DFT results

tetragonal InRu4Zr5 in P4/mmm was studied in DFT-r2SCAN, where its avg. Bader vol. (Zr) equals 14.1 Å3, its avg. Bader vol. (Ru) equals 21.7 Å3 and its avg. Bader vol. (In) equals 26.1 Å3.